Q: What does r2SCAN give for Li2YSiN3 [P-1]?
A: The density is 3.56 g/cm³ and the cohesive energy is 4.97 eV/atom.

Task: estimate the r²SCAN+U+rVV10 result for dehydroxylated pyrophyllite (Al2Si4O11) [P-1].
Answer: density 2.62 g/cm³

Q: What does r²SCAN+rVV10 give for Cd4Te2SeS [R3m]?
A: The density is 5.55 g/cm³, the energy above competing phases is 38 meV/atom and the cohesive energy is 2.61 eV/atom.

Task: estimate the r2SCAN result for CsLa4AlTiTa4O20 [P-1].
Answer: density 6.35 g/cm³, energy above competing phases 55 meV/atom and cohesive energy 7.02 eV/atom

Task: estimate the r²SCAN+rVV10 result for BeCO3 [P3121].
Answer: density 2.68 g/cm³, energy above competing phases 19 meV/atom and cohesive energy 6.08 eV/atom

Task: estimate the r2SCAN result for Zr6Cu3P8 [R-3m].
Answer: density 5.50 g/cm³, energy above competing phases 35 meV/atom, cohesive energy 5.42 eV/atom and states at Fermi level 0.28 per eV per atom

Q: What does r²SCAN+rVV10 give for CsSbSe3 [Immm]?
A: The density is 4.66 g/cm³, the energy above competing phases is 92 meV/atom and the cohesive energy is 2.94 eV/atom.

Task: estimate the r²SCAN+rVV10 result for MnTa3N4 [Cmcm].
Answer: density 12.95 g/cm³, cohesive energy 7.16 eV/atom and states at Fermi level 0.142 per eV per atom

Q: What does r²SCAN+rVV10 give for ScOF [P4/mmm]?
A: The density is 3.64 g/cm³, the energy above competing phases is 181 meV/atom and the cohesive energy is 6.60 eV/atom.

Q: What does r²SCAN+rVV10 give for Ag2HgGeSe2S2 [C2]?
A: The density is 6.15 g/cm³, the energy above competing phases is 21 meV/atom and the cohesive energy is 3.09 eV/atom.

Task: estimate the r2SCAN result for WCo2Rh [Cmcm].
Answer: density 13.46 g/cm³, energy above competing phases 64 meV/atom, cohesive energy 5.73 eV/atom and states at Fermi level 0.51 per eV per atom

Q: What does r2SCAN give for BiTe [R-3m]?
A: The density is 7.77 g/cm³, the energy above competing phases is 99 meV/atom, the cohesive energy is 2.41 eV/atom and the states at Fermi level is 0.42 per eV per atom.
Experimentally, BiTe (tsumoite, P-3m1) has a density of 8.16 g/cm³ (natural mineral, directly measured).

Task: estimate the r2SCAN result for Zr9Al8C6 [P-3].
Answer: density 5.07 g/cm³, cohesive energy 6.09 eV/atom and states at Fermi level 0.294 per eV per atom

Q: What does r2SCAN give for Fe13Cu2Si4 [Cmmm]?
A: The density is 7.48 g/cm³, the cohesive energy is 4.74 eV/atom and the states at Fermi level is 0.62 per eV per atom.

Task: estimate the r²SCAN+rVV10 result for Ca8Ga2As2Se7 [P-3m1].
Answer: density 4.08 g/cm³, energy above competing phases 9 meV/atom and cohesive energy 4.49 eV/atom

Task: estimate the r²SCAN+rVV10 result for Mg4Rh2CuAgSb4 [Pc].
Answer: density 6.55 g/cm³, energy above competing phases 26 meV/atom, cohesive energy 3.55 eV/atom and states at Fermi level 0.40 per eV per atom

Q: What does r2SCAN give for Lu6Y6Ni2CuGa3Ge6 [P21/m]?
A: The density is 7.63 g/cm³, the energy above competing phases is 81 meV/atom, the cohesive energy is 4.74 eV/atom and the states at Fermi level is 0.54 per eV per atom.

Q: What does r2SCAN give for Tc2CoRu [Pmmn]?
A: The density is 11.41 g/cm³, the cohesive energy is 5.89 eV/atom and the states at Fermi level is 0.576 per eV per atom.

Q: What does r2SCAN give for WIr8Tl [Cmcm]?
A: The density is 19.99 g/cm³, the energy above competing phases is 69 meV/atom, the cohesive energy is 6.79 eV/atom and the states at Fermi level is 0.69 per eV per atom.

Q: What does r2SCAN give for Ca5La2O8 [Immm]?
A: The density is 4.21 g/cm³, the energy above competing phases is 196 meV/atom and the cohesive energy is 5.91 eV/atom.

Q: What does r²SCAN+rVV10 give for TiSnS2 [P-3m1]?
A: The density is 4.56 g/cm³, the energy above competing phases is 77 meV/atom, the cohesive energy is 4.73 eV/atom and the states at Fermi level is 0.48 per eV per atom.

Task: estimate the r²SCAN+rVV10 result for Bi2Sc3SbO12 [P2/c].
Answer: density 6.55 g/cm³, energy above competing phases 25 meV/atom and cohesive energy 5.35 eV/atom

Q: What does r²SCAN+D4 give for GeSi4H2 [P3m1]?
A: The density is 2.46 g/cm³ and the energy above competing phases is 42 meV/atom.

Q: What does r2SCAN give for Fe14Sn9Sb [Amm2]?
A: The density is 7.59 g/cm³, the energy above competing phases is 181 meV/atom, the cohesive energy is 3.87 eV/atom and the states at Fermi level is 0.53 per eV per atom.